Calculated properties

unsupported 6-cation-layer Hf₀.₅Zr₀.₅O₂ (-111) slab cleaved from the monoclinic P21/c phase, Hf and Zr in alternate planes, bare, doped with 1 La for Hf and 1 F for O per 44 Å² cell, dopants in the outermost cation layer / LDA on r²SCAN+rVV10 geometries (remark: not checked against measurements) / La substitution energy, hexagonal La₂O₃ and HF consumed and monoclinic HfO₂ and H₂O produced: -2.479 eV per La / change in vacuum-level offset upon doping (face nearer the dopants minus far face): -0.86 eV
unsupported 6-cation-layer HfO₂ (111) slab cleaved from the monoclinic P21/c phase, clean surfaces, 2 La substituting for Hf and 1 O vacancy per 49 Å² cell, dopants in the subsurface (second) cation layer / one-shot HSE06 on r²SCAN+rVV10 orbitals and geometries (remark: not checked against measurements) / energy to incorporate lanthanum from hexagonal La₂O₃ while expelling monoclinic HfO₂: 0.136 eV per La
unsupported 6-cation-layer ZrO₂ (-111) slab cleaved from the monoclinic P21/c phase, p(2×1), clean surfaces, 2 substitutional La at Zr sites with 1 O vacancy per 89 Å² cell, dopants in the middle of the film / LDA on r²SCAN+rVV10 geometries (remark: not checked against measurements) / energy to incorporate lanthanum from hexagonal La₂O₃ while expelling monoclinic ZrO₂: 0.849 eV per La / unsigned change in vacuum-level step relative to the undoped film: 0.29 eV
free-standing fluorite-type CeO₂ (Fm-3m) nanosheet with (111) faces and 6 cation layers, p(1×2), clean surfaces, 2 substitutional La at Ce sites with 1 O vacancy per 102 Å² cell, dopants in the middle of the film / one-shot HSE06 on r²SCAN+rVV10 orbitals and geometries (remark: not checked against measurements) / solution energy (taking up hexagonal La2O3 and giving off fluorite CeO2): 0.109 eV per La